Q: What does r2SCAN+rVV10 give for Ba4In2Se2S5 (P4/mbm, #127)?
A: The vibrational free energy at 50 K is 26 meV/atom, the vibrational free energy at 100 K is 20 meV/atom, the vibrational free energy at 200 K is -4 meV/atom, the vibrational free energy at 298 K is -39 meV/atom, the vibrational free energy at 600 K is -190 meV/atom and the vibrational free energy at 1000 K is -449 meV/atom.

Task: estimate the r2SCAN+rVV10 result for SrI2 (Pnma).
Answer: average on-site IFC (Sr) 57 N/m and average on-site IFC (I) 43 N/m

Q: What does r2SCAN + SOC give for hole transport in Ga2Te3 (Imm2, #44) (remark: The undoped crystal's own electrons and holes change the coefficient by 10 μV/K or more up to 10¹⁸ per cm³ at 600 K and up to 10¹⁹ at 900 K, and the second set's often at heavier doping and lower temperature too. Those values, of which some even have their sign reversed, hang on the gap, and on giving electrons and holes the same relaxation time. r2SCAN usually makes a gap too narrow. HSE06 gives these bands a gap of 0.92 eV)?
A: The thermoelectric power at 300 K and a carrier density of 1e+18 cm⁻³ is 544 μV/K, the thermoelectric power at 300 K and a carrier density of 1e+19 cm⁻³ is 346 μV/K, the thermoelectric power at 300 K and a carrier density of 1e+20 cm⁻³ is 152 μV/K and the thermoelectric power at 300 K and a carrier density of 1e+21 cm⁻³ is 24 μV/K.

Q: What does hybrid DFT (HSE06) give for TaV2O6 (P1)?
A: The high-frequency relative permittivity is 5.08, the RI is 2.25, the optical anisotropy Δn is 0.165, the sub-gap reflectivity R is 0.149 and the electronic polarizability is 14.1 Å³ per formula unit.